Simulation summary

HSE06 ΔSCF predicts that an Al atom (bonded to 4 O at 1.73 to 1.81 Å; 2.2 Å from the defect's centre; 2.6 Å into the amorphous Al2O3 from the interface at the Ga face (0001) of Al0.25Ga0.75N) at an O vacancy (charge +2; 3.0 Å into the amorphous Al2O3 from the interface at the Ga face (0001) of Al0.25Ga0.75N) in a stack of Al2O3 film on the Al0.25Ga0.75N(0001) substrate (remark: atoms' shifts narrowly missed their lab check; one small model of the interface; the glass has partly ordered; the frozen core made Al's shifts 12% off in test molecules; includes this model's interface dipole) has a core-level Al 2p binding-energy shift (relative to the mean line inside the Al0.25Ga0.75N without the defect) of 1.77 eV.
HSE06 on r²SCAN geometries gives a Zn atom (bonded to 4 O; 2.43 Å from the defect) at an O vacancy (charge +2; the missing O was bonded to 1 Ga and 2 Zn; nearest metals Zn at 2.3 Å, Zn at 2.4 Å, Zn at 2.9 Å, Ga at 3.0 Å and Ga at 3.1 Å) in amorphous indium gallium zinc oxide with an atomic ratio of In:Ga:Zn = 1:3:6 (remark: such values missed their lab check; a learned potential made the glass; includes a lasting rearrangement of the glass) a quadrupole coupling C_Q of ⁶⁷Zn of 38.4 MHz.
RPBE gives diffusion of the Ni self-interstitial along the coincidence interface of NiAl(110) with Ta-terminated WC-type TaN(0001) (13:20 heterointerface supercell, azimuthal angle 16.1°, misfit strain of 1.5% and -0.6% accommodated in TaN) (remark: the same calculation in r2SCAN missed its lab check; an idealized interface) a segregation energy from the same defect in bulk NiAl (negative if bound) of -2.54 eV.
HSE06 gives nitrogen on the oxygen site neighboring calcium on the hafnium site in baddeleyite-type hafnium oxide (charge -2, spin 1/2, on the O site with 4 Hf at a mean 2.20 Å, about C1 symmetry, nucleus: O with 3 Hf at 2.11 to 2.16 Å and 1 Ca at 2.28 Å, 2.76 Å from the atom with the most spin) a principal ¹⁷O hyperfine value (smallest in size) of -5.32 MHz, a principal ¹⁷O hyperfine value (middle in size) of -5.45 MHz, a principal ¹⁷O hyperfine value (largest in size) of -16.7 MHz and a core-polarization part of the isotropic ¹⁷O hyperfine coupling of 2.77 MHz.